RbScFeCl6 (P312), neutral interstitial Rb (Rb_{i}), 27-atom cell, μi = μi(pure element) by r²SCAN -> E_form -1.20 eV
AlBAs2 (P1), neutral Al-on-B antisite (Al_{B}) (site 1 of 3), 24-atom cell, μi = μi(pure element) by r²SCAN+D4 -> E_form -0.71 eV
ordered Cd0.5Zn0.5S0.5Se0.5 (R3m), neutral Zn vacancy (V_{Zn}) (site 2 of 4), 48-atom cell, μi = μi(pure element) by r²SCAN+D3(BJ) -> E_form 4.18 eV
LaSc2O4 (Fd-3m), neutral interstitial O (O_{i}), 56-atom cell, μi = μi(pure element) by LDA (remark: doubtful: it includes the strain energy of another functional's geometry) -> E_form -6.18 eV
PdAgS4 (P2/c), neutral S-on-Pd antisite (S_{Pd}), 24-atom cell, μi = μi(pure element) by HSE (remark: doubtful: it includes the strain energy of another functional's geometry) -> E_form 2.04 eV
Ba2Se3 (Cmc21), neutral interstitial Se (Se_{i}), 30-site supercell, μ_Se at the Se-rich limit by r²SCAN -> E_form -0.08 eV
MgY3Ag4 (P4/mmm), neutral Y vacancy (V_{Y}) (site 1 of 3), 32-atom cell, μi = μi(pure element) by BEEF-vdW (remark: doubtful: it includes the strain energy of another functional's geometry) -> E_form 1.44 eV
La2Pt4Ga3Si (C222), neutral Pt vacancy (site 3 of 3), 30-atom cell, from the pure elements by PET-MAD-S 1.6 (machine-learned potential) -> E_form 2.32 eV
ScHf3N4 (Pm-3m), neutral Hf vacancy (V_{Hf}), 32-atom cell, μi = μi(pure element) by SCAN+rVV10 (remark: doubtful: it includes the strain energy of another functional's geometry) -> E_form 2.82 eV
ScRhPtZn (F-43m), neutral Rh-on-Pt antisite (Rh_{Pt}), 32-atom cell, μi = μi(pure element) by GGA-PBEsol -> E_form 0.12 eV
Si4C (C2/m), neutral C vacancy (V_{C}), 30-site supercell, μ_Si at the Si-rich limit by SCAN+rVV10 (remark: doubtful: it includes the strain energy of another functional's geometry) -> E_form 1.30 eV
MgHgZn4Te6 (Cm), neutral interstitial Hg (Hg_{i}), 36-atom cell, μi = μi(pure element) by HSE (remark: doubtful: it includes the strain energy of another functional's geometry) -> E_form 1.45 eV
Tl4ZrTe4 (C2/m), neutral Te vacancy (V_{Te}) (next to 4 Tl and 2 Zr), 27-atom cell, μi = μi(pure element) by GGA-PBEsol -> E_form 1.80 eV
double perovskite Ba2MoNiO6 (Fm-3m), neutral Ni-on-Mo antisite, 40-atom cell, from the pure elements by GGA-PBEsol (remark: not the ground state) -> E_form 7.60 eV
Sr3Ta4O12 (Im-3), neutral B at an interstitial site (B_{i}), 38-atom cell, μi = μi(pure element) by GGA-PBEsol -> E_form 3.85 eV
ordered Ge0.125Si0.875 (C2/m), neutral Si vacancy (V_{Si}) (site 1 of 7), 48-site supercell, μ_Ge at the Ge-rich limit by PET-MAD-S 1.6 (machine-learned potential) -> E_form 3.89 eV
Ba2CN2Br2 (C2/m), neutral Ba vacancy (V_{Ba}), 28-atom cell, μi = μi(pure element) by r²SCAN -> E_form 8.31 eV
CaAu6Zn6 (P6/mmm), neutral Zn vacancy (V_{Zn}), 39-atom cell, μi = μi(pure element) by HSE (remark: doubtful: it includes the strain energy of another functional's geometry) -> E_form 0.77 eV
Se2S (P21), neutral Se vacancy (V_{Se}) (site 2 of 2), 48-site supercell, μ_S at the S-rich limit by r²SCAN+D3(BJ) -> E_form 1.50 eV
La4InCl5 (P-1), neutral La vacancy (V_{La}) (next to 4 Cl and 2 In), 30-atom cell, μi = μi(pure element) by r²SCAN -> E_form 1.29 eV
ordered ZrSb0.5As0.25P0.25 (P-3m1), neutral As vacancy (V_{As}), 32-atom cell, μi = μi(pure element) by MACE-MPA-0 (machine-learned potential) -> E_form 3.51 eV
In2Ga4As5Sb (C2), neutral As vacancy (site 2 of 3), 24-atom cell, from the pure elements by r²SCAN+D3(BJ) (remark: doubtful: it includes the strain energy of another functional's geometry) -> E_form 3.04 eV
ordered Hf0.75Ti0.25SSe (P-3m1), neutral O at an interstitial site (O_{i}), 36-atom cell, μi = μi(pure element) by HSE06+D3(BJ) (remark: doubtful: it includes the strain energy of another functional's geometry) -> E_form -1.62 eV
Au3Ag (Pmm2), neutral Au-on-Ag antisite (Au_{Ag}), 32-site supercell, μ_Ag at the Ag-rich limit by SCAN+rVV10 (remark: doubtful: it includes the strain energy of another functional's geometry) -> E_form 0.22 eV
Ba2Zr3O8 (C2/m), neutral O vacancy (V_{O}) (site 1 of 3), 26-atom cell, μi = μi(pure element) by r²SCAN -> E_form 6.79 eV
Sr2Pd3Ge (R-3m), neutral Pd-on-Ge antisite (Pd_{Ge}), 24-atom cell, μi = μi(pure element) by HSE (remark: doubtful: it includes the strain energy of another functional's geometry) -> E_form -0.13 eV
Zr2O (P-31m), neutral O vacancy (site 2 of 2), 27-atom cell, Zr-rich by BEEF-vdW (remark: doubtful: it includes the strain energy of another functional's geometry) -> E_form -0.12 eV
ScTi4Rh5 (P4/mmm), neutral Ti-on-Rh antisite (Ti_{Rh}) (site 2 of 3), 40-atom cell, μi = μi(pure element) by HSE (remark: doubtful: it includes the strain energy of another functional's geometry) -> E_form 2.11 eV
CdSnO2 (P1), neutral Sn vacancy (V_{Sn}) (site 1 of 3), 24-atom cell, μi = μi(pure element) by LAK (remark: doubtful: it includes the strain energy of another functional's geometry) -> E_form 5.87 eV
Co2PdAl3 (P4/mmm), neutral Co vacancy (V_{Co}), 24-atom cell, μi = μi(pure element) by GGA-PBEsol -> E_form 1.47 eV
Ti2CoAl2 (I4mm), neutral Ti-on-Co antisite (Ti_{Co}), 25-atom cell, μi = μi(pure element) by PET-OMat-S (machine-learned potential) -> E_form 1.62 eV
Mo2S2SeTe (P-6m2), neutral Se vacancy, 36-atom cell, from the pure elements by rVV10 -> E_form 2.77 eV